Computed values

When Mn3Bi2 (space group Ibam) is calculated with PBE with spin-orbit coupling, self-consistent, the magnetic anisotropy energy density K (self-consistent GGA-PBE) is 3.21 MJ/m³ and the self-consistent PBE magnetocrystalline anisotropy energy per magnetic atom is 0.774 meV.
We ran PBE with spin-orbit coupling, self-consistent on Ca2FeClF6 (space group P4/mmm) and found that its magnetic anisotropy energy density K (self-consistent GGA-PBE) is -1.17 MJ/m³ and its self-consistent PBE magnetocrystalline anisotropy energy per magnetic atom is -1.430 meV.